DFT results

- CoSi2 in Fm-3m, No. 225, cobalt atoms randomly occupying silicon lattice sites, 9% of Si sites or 5.8 defects per 100 total sites, initial magnetic moments parallel: GGA-PBEsol typical d_NN(Co–Co) 2.29 Å, typical nearest-neighbor distance from Co to Si 2.28 Å, typical d_NN(Si–Si) 2.64 Å